compound	system	functional	remark	Ru 3d5/2 core-level binding energy (CLBE, Fermi-level reference, aligned to one measured peak) [eV]	EB(Ru 3d5/2) − EB(substrate Ru 3d5/2) [eV]
Ru(0001) fully covered with fcc-site H	surface Ru atom (bonded to 2 H and 9 Ru; level with the adsorbate-free surface's top heavy atom; one of 2 alike) beside reacted Mo(NMe2)4 (turned into C8H25MoN4 (with H from the slab, on Ru)), adsorbed at a surface density of 0.99 × 10¹⁴ per cm²	RPBE ΔSCF on r²SCAN+rVV10 geometries	its lab check passed, but had no case like this; other products may be lower	279.69	-0.31